{"compound": "zinc-blende InAs", "space_group": "F-43m", "system": "interstitial Al, charge +3", "method": "PBEsol", "remark": "the host's gap nearly or wholly closes in this functional", "Al self-force constant (same in all directions) [eV/Å²]": 5.9}